First-principles data

amorphous InGaZnO4 with 6.9 OH per nm², Cl atom (in Cl3Hf; bonded to Hf, and to Ga of the surface) of the adsorbed product of the step O-H* + HfCl4 → O-HfCl3* + HCl, coverage 0.86 per nm² / r2SCAN ΔSCF on r2SCAN+rVV10 geometries (remark: not checked against measurements; one small patch, and a learned potential made the glass; the surface is metastable, as it has a lower form; the product may have lower forms) / Cl 2p3/2 XPS chemical shift referenced to the Cl atom bonded to Hf in the free HfCl₄ molecule: -2.14 eV / initial-state term of ΔEB(Cl 2p3/2) relative to Cl attached to Hf in HfCl₄ gas: -0.83 eV / screening term in ΔEB(Cl 2p3/2) relative to Hf-bound Cl in HfCl₄(g): -1.31 eV
bare Cu(111), Cl atom (bonded to 3 Cu of the surface) of reacted ClF (split into F (on Cu) and Cl (on Cu)), coverage 1.14 per nm² / PBEsol ΔSCF on r2SCAN+rVV10 geometries (remark: not checked against measurements; other products may be lower) / Cl 2p3/2 BE shift (after adding the work function of the surface without adsorbates, reference: Cl attached to F in ClF vapor): -6.06 eV
H/Si(100)-(2×1) (1 ML, one H per dimer atom), Cl atom (bonded to Si of the surface) of the adsorbed product of the step Si-H* + MoCl5 → Si-Cl* + MoHCl4, adsorbed at a surface density of 0.85 × 10¹⁴ per cm² / PBEsol ΔSCF on r2SCAN+rVV10 geometries (remark: not checked against measurements; the product may have lower forms) / Cl 2p3/2 XPS chemical shift referenced to the Cl atom bonded to H in the free HCl molecule: -3.62 eV
uncovered (111) face of iridium, Cl atom (bonded to 3 Ir of the surface) of adsorbed atomic Cl, adsorbed at a surface density of 0.98 × 10¹⁴ per cm² / RPBE ΔSCF on r2SCAN+rVV10 geometries (remark: not checked against measurements) / Cl 2p3/2 BE shift (after adding the work function of the surface without adsorbates, reference: Cl attached to H in HCl vapor): -3.12 eV
clean RuAl(110) slab, Cl atom (bonded to Mo, and to Al and 2 Ru of the surface) of intact adsorbed MoO2Cl2, adsorbed at a surface density of 1.00 × 10¹⁴ per cm² / r2SCAN ΔSCF on r2SCAN+rVV10 geometries (remark: not checked against measurements; partly dissociated, with a bond stretched by over 18%; at best metastable, as a reacted form is lower) / Cl 2p3/2 BE shift (after adding the work function of the surface without adsorbates, reference: Cl attached to Mo in MoO₂Cl₂ vapor): -2.60 eV / Cl 2p3/2 CLS in the initial-state approximation, relative to Cl bonded to Mo in gas-phase MoO₂Cl₂, after addition of the adsorbate-free slab's work function: 0.26 eV / final-state relaxation contribution to the Cl 2p3/2 chemical shift from chlorine bonded to molybdenum in the free MoO₂Cl₂ molecule, vacuum-referenced by adding the adsorbate-free surface's work function: -2.86 eV
clean (010)-oriented NiSi surface (Pnma convention, b shorter than a and c), Cl atom (bonded to Si; one of 5 alike) of intact adsorbed Si2Cl6, adsorbed at a surface density of 0.89 × 10¹⁴ per cm² / PBEsol ΔSCF on r2SCAN+rVV10 geometries (remark: not checked against measurements; the thin slab distorts; the surface is metastable, as it has a lower form; at best metastable, as a reacted form is lower; a charge-transfer final state, so the main line may lie higher) / Cl 2p3/2 BE shift (after adding the work function of the surface without adsorbates, reference: Cl attached to Si in Si₂Cl₆ vapor): -1.12 eV
clean CoSi₂(111) surface with Si–Co–Si trilayer termination, Cl atom (bonded to Ta; Cl-Ta 2.28 Å; one of 2 alike) of intact adsorbed TaCl5, adsorbed at a surface density of 0.91 × 10¹⁴ per cm² / RPBE ΔSCF on r2SCAN+rVV10 geometries (remark: not checked against measurements; at best metastable, as a reacted form is lower) / shift in chlorine 2p3/2 binding energy, referred to the vacuum level by adding the adsorbate-free surface's work function, from that of Ta-bonded Cl lying 2.32 Å from its heavy neighbor in TaCl₅ vapor: -1.91 eV
uncovered (110) face of molybdenum, Cl atom (bonded to 3 Mo of the surface) of reacted ClF3 (split into Cl (on Mo) and 3 × F (on Mo)), adsorbed at a surface density of 0.89 × 10¹⁴ per cm² / r2SCAN ΔSCF on r2SCAN+rVV10 geometries (remark: not checked against measurements; other products may be lower) / Cl 2p3/2 binding energy shift relative to Cl bonded to 3 F in gas-phase ClF₃, with the work function of the adsorbate-free surface added: -8.76 eV / initial-state (IS) shift of the Cl 2p3/2 core-electron binding energy from that of Cl attached to 3 F in gaseous ClF₃, corrected by adding the adsorbate-free surface's work function: -4.87 eV / core-hole relaxation component of the chlorine 2p3/2 binding energy shift relative to Cl bonded to 3 F in an isolated ClF₃ molecule, vacuum-aligned by adding the work function of the adsorbate-free slab: -3.89 eV
Ru(0001), with a quarter layer of O in hcp hollows (2×2), Cl atom (bonded to Ti, and to 3 Ru of the surface) of intact adsorbed TiCl4, coverage 0.99 per nm² / r2SCAN ΔSCF on r2SCAN+rVV10 geometries (remark: not checked against measurements; partly dissociated, with a bond stretched by over 18%; at best metastable, as a reacted form is lower; a bond of the surface opens) / Cl 2p3/2 BE shift (after adding the work function of the surface without adsorbates, reference: Cl attached to Ti in TiCl₄ vapor): -1.95 eV / Cl 2p3/2 CLS in the initial-state approximation, relative to Cl bonded to Ti in gas-phase TiCl₄, after addition of the adsorbate-free slab's work function: 0.83 eV / final-state relaxation contribution to the Cl 2p3/2 chemical shift from chlorine bonded to titanium in the free TiCl₄ molecule, vacuum-referenced by adding the adsorbate-free surface's work function: -2.78 eV
HfO₂(1̄11) (monoclinic, hydroxylated, 2.3 terminal OH nm⁻² + 2.3 bridging OH nm⁻²), Cl atom (bonded to Zr) of intact adsorbed ZrCl4, adsorbed at a surface density of 0.76 × 10¹⁴ per cm² / r2SCAN ΔSCF on r2SCAN+rVV10 geometries (remark: not checked against measurements; at best metastable, as a reacted form is lower; a bond of the surface opens) / Cl 2p3/2 XPS chemical shift referenced to the Cl atom bonded to Zr in the free ZrCl₄ molecule: -2.66 eV / initial-state term of ΔEB(Cl 2p3/2) relative to Cl attached to Zr in ZrCl₄ gas: -1.51 eV / screening term in ΔEB(Cl 2p3/2) relative to Zr-bound Cl in ZrCl₄(g): -1.15 eV
amorphous Al₂O₃ surface with F at an areal density of 7.2 atoms/nm², Cl atom (bonded to Al of the surface) of reacted BCl3 (split into BCl2 (on O) and Cl (on Al)), adsorbed at a surface density of 0.90 × 10¹⁴ per cm² / r2SCAN ΔSCF on r2SCAN+rVV10 geometries (remark: not checked against measurements; one small patch, and a learned potential made the glass; the surface is metastable, as it has a lower form; other products may be lower) / Cl 2p3/2 XPS chemical shift referenced to the Cl atom bonded to B in the free BCl₃ molecule: -1.50 eV / initial-state term of ΔEB(Cl 2p3/2) relative to Cl attached to B in BCl₃ gas: -0.62 eV / screening term in ΔEB(Cl 2p3/2) relative to B-bound Cl in BCl₃(g): -0.88 eV
OH- and NH-covered beta-phase Si₃N₄(0001) (6.0 and 6.0 per nm², respectively), Cl atom (in Cl3Hf; bonded to Hf; one of 3 alike) of the adsorbed product of the step O-H* + HfCl4 → O-HfCl3* + HCl, adsorbed at a surface density of 0.67 × 10¹⁴ per cm² / HSE06 ΔSCF on r2SCAN+rVV10 geometries (remark: not checked against measurements; the surface is metastable, as it has a lower form; the product may have lower forms) / Cl 2p3/2 XPS chemical shift referenced to the Cl atom bonded to Hf in the free HfCl₄ molecule: -0.66 eV
clean TiN(100) slab, Cl atom (bonded to Ti of the surface; one of 2 alike) of the adsorbed product of the step MoO2Cl* → MoO2* + Cl* (earlier: MoO2Cl2 dissociates at its bond to Cl), adsorbed at a surface density of 0.86 × 10¹⁴ per cm² / PBEsol ΔSCF on r2SCAN+rVV10 geometries (remark: not checked against measurements; the product may have lower forms) / Cl 2p3/2 BE shift (after adding the work function of the surface without adsorbates, reference: Cl attached to Mo in MoO₂Cl₂ vapor): -5.76 eV
α-cristobalite SiO2(101) with 4.9 Si-CH3 per nm², Cl atom (bonded to Al) of intact adsorbed AlMe2Cl, coverage 0.61 per nm² / r2SCAN ΔSCF on r2SCAN+rVV10 geometries (remark: not checked against measurements) / core-level Cl 2p3/2 binding-energy shift (relative to Cl bonded to Al in gaseous AlMe2Cl): -2.04 eV / initial-state part of the Cl 2p3/2 shift (relative to Cl bonded to Al in gaseous AlMe2Cl): -1.14 eV / final-state (screening) part of the Cl 2p3/2 shift (relative to Cl bonded to Al in gaseous AlMe2Cl): -0.90 eV
bare C54-TiSi2(001), Cl atom (bonded to Ti of the surface) of reacted SiMe3Cl (split into C3H9Si (on Si and Ti) and Cl (on Ti)), coverage 0.64 per nm² / r2SCAN ΔSCF on r2SCAN+rVV10 geometries (remark: not checked against measurements; the thin slab distorts; the surface is metastable, as it has a lower form; other products may be lower) / core-level Cl 2p3/2 binding-energy shift (relative to Cl bonded to Si in gaseous SiMe3Cl, after adding the adsorbate-free surface's work function): -3.40 eV / initial-state part of the Cl 2p3/2 shift (relative to Cl bonded to Si in gaseous SiMe3Cl, after adding the adsorbate-free surface's work function): -0.60 eV / final-state (screening) part of the Cl 2p3/2 shift (relative to Cl bonded to Si in gaseous SiMe3Cl, after adding the adsorbate-free surface's work function): -2.80 eV
bare Rh(111), Cl atom (bonded to 3 Rh of the surface) of adsorbed atomic Cl, coverage 1.01 per nm² / r2SCAN ΔSCF on r2SCAN+rVV10 geometries (remark: not checked against measurements) / Cl 2p3/2 BE shift (after adding the work function of the surface without adsorbates, reference: Cl attached to H in HCl vapor): -3.61 eV / Cl 2p3/2 CLS in the initial-state approximation, relative to Cl bonded to H in gas-phase HCl, after addition of the adsorbate-free slab's work function: 1.04 eV / final-state relaxation contribution to the Cl 2p3/2 chemical shift from chlorine bonded to hydrogen in the free HCl molecule, vacuum-referenced by adding the adsorbate-free surface's work function: -4.65 eV
bare NiAl(110), Cl atom (bonded to Mo) of intact adsorbed MoOCl4, coverage 1.08 per nm² / r2SCAN ΔSCF on r2SCAN+rVV10 geometries (remark: not checked against measurements; may be in another magnetic state; at best metastable, as a reacted form is lower; a charge-transfer final state, so the main line may lie higher) / Cl 2p3/2 BE shift (after adding the work function of the surface without adsorbates, reference: Cl attached to Mo in MoOCl₄ vapor): -3.48 eV / final-state relaxation contribution to the Cl 2p3/2 chemical shift from chlorine bonded to molybdenum in the free MoOCl₄ molecule, vacuum-referenced by adding the adsorbate-free surface's work function: -2.21 eV
clean AlN(101̄0) slab, Cl atom (bonded to Al) of intact adsorbed AlCl3, adsorbed at a surface density of 1.08 × 10¹⁴ per cm² / r2SCAN ΔSCF on r2SCAN+rVV10 geometries (remark: not checked against measurements; at best metastable, as a reacted form is lower) / Cl 2p3/2 XPS chemical shift referenced to the Cl atom bonded to Al in the free AlCl₃ molecule: -1.77 eV / initial-state term of ΔEB(Cl 2p3/2) relative to Cl attached to Al in AlCl₃ gas: -0.09 eV / screening term in ΔEB(Cl 2p3/2) relative to Al-bound Cl in AlCl₃(g): -1.68 eV
uncovered (110) face of tungsten, Cl atom (in Cl4Ta; bonded to Ta) of reacted TaCl5 (split into Cl4Ta (on W) and Cl (on W)), adsorbed at a surface density of 0.88 × 10¹⁴ per cm² / r2SCAN ΔSCF on r2SCAN+rVV10 geometries (remark: not checked against measurements; other products may be lower) / Cl 2p3/2 binding energy plus the adsorbate-free surface's work function, minus the mean 2p3/2 binding energy of the inequivalent Cl atoms bonded to Ta in gaseous TaCl₅: -2.60 eV / initial-state part of the Cl 2p3/2 shift (relative to Cl bonded to Ta in gaseous TaCl5, the mean over its unlike such atoms, after adding the adsorbate-free surface's work function): -0.59 eV / final-state (screening) part of the Cl 2p3/2 shift (relative to Cl bonded to Ta in gaseous TaCl5, the mean over its unlike such atoms, after adding the adsorbate-free surface's work function): -2.01 eV
pristine (1̄11) facet of m-ZrO₂, Cl atom (bonded to 2 Zr of the surface) of the adsorbed product of the step MoO2Cl2 → MoO2Cl* + Cl*, adsorbed at a surface density of 0.75 × 10¹⁴ per cm² / PBEsol ΔSCF on r2SCAN+rVV10 geometries (remark: not checked against measurements; the product may have lower forms) / Cl 2p3/2 XPS chemical shift referenced to the Cl atom bonded to Mo in the free MoO₂Cl₂ molecule: -3.28 eV